Computed values

* hexagonal perovskite Ir2NiBa3O9, Ir/Ni site exchange, charge: 0: r2SCAN+U energy to exchange two nearby atoms 0.85 eV
* MoVCrO7 in P-1, Mo/V site exchange, charge: 0: r2SCAN+U energy to exchange two nearby atoms 0.60 eV
* Sc5Si3 in P63/mcm, Sc/Si site exchange, charge: 0: DFT (r2SCAN) energy to exchange two nearby atoms 4.74 eV
* Cd4ZnS5 in R3m, Cd and Zn on each other's sites, charge: 0: DFT (r2SCAN) energy to exchange two nearby atoms -0.32 eV
* In2Au in Fm-3m, Au/In site exchange, charge: 0: DFT (r2SCAN) energy to exchange two nearby atoms 1.36 eV
* CrB4 in Pnnm, B and Cr on each other's sites, charge: 0: DFT (r2SCAN) (remark: ends as another defect, in which an exchanged atom lies far from the site that it was given) energy to exchange two nearby atoms 6.21 eV
* MnSr2O4 in I4/mmm, Mn/Sr site exchange, charge: 0: r2SCAN+U energy to exchange two nearby atoms 6.84 eV
* C8H8CdN6S2 in P21/c, N/S site exchange, charge: 0: r2SCAN+rVV10 energy to exchange two nearby atoms 0.51 eV
* MgZnO2 in P3m1, Mg and Zn on each other's sites, charge: 0: DFT (r2SCAN) energy to exchange two nearby atoms -0.01 eV
* rutile GeO2, Ge/O site exchange, charge: 0: DFT (r2SCAN) (remark: ends as another defect, in which an exchanged atom lies far from the site that it was given) energy to exchange two nearby atoms 15.89 eV
* NiTaGe in Pnma, Ge/Ni site exchange, charge: 0: DFT (r2SCAN) energy to exchange two nearby atoms 2.27 eV
* PdCaSrO3 in C2/m, Ca/Sr site exchange, charge: 0: DFT (r2SCAN) energy to exchange two nearby atoms 0.06 eV
* CaV4O10 in Pmm2, Ca and V on each other's sites, charge: 0: r2SCAN+U energy to exchange two nearby atoms 1.81 eV
* Ca2PO3N in Pnma, N and O on each other's sites, charge: 0: DFT (r2SCAN) energy to exchange two nearby atoms 0.20 eV
* Ga2Ca2O5 in Ima2, Ca/Ga site exchange, charge: 0: DFT (r2SCAN) energy to exchange two nearby atoms 2.67 eV
* dolomite-type MgSnB2O6, Mg/Sn site exchange, charge: 0: DFT (r2SCAN) energy to exchange two nearby atoms 1.79 eV
* AlYC in Cmcm, Al/Y site exchange, charge: 0: r2SCAN+rVV10 energy to exchange two nearby atoms 3.94 eV
* TaZr4N4 in I4/m, Ta/Zr site exchange, charge: 0: DFT (r2SCAN) energy to exchange two nearby atoms 0.73 eV
* YBO3 in Cmcm, B/Y site exchange, charge: 0: DFT (r2SCAN) (remark: ends as another defect, in which an exchanged atom lies far from the site that it was given) energy to exchange two nearby atoms 6.60 eV
* Bi2Ge2Te5 in R3m, Bi/Ge site exchange, charge: 0: r2SCAN+rVV10 energy to exchange two nearby atoms -0.34 eV
* Pd8Fe3 in C2/m, Fe/Pd site exchange, charge: 0: DFT (r2SCAN) energy to exchange two nearby atoms 0.19 eV
* MoTaN in P4/nmm, Mo/Ta site exchange, charge: 0: DFT (r2SCAN) energy to exchange two nearby atoms 1.56 eV
* Cu2Sr3O5 in Immm, Cu/Sr site exchange, charge: 0: DFT (r2SCAN) energy to exchange two nearby atoms 3.70 eV
* α-MnMoO4-type VCrO4, Cr/V site exchange, charge: 0: r2SCAN+U energy to exchange two nearby atoms 1.54 eV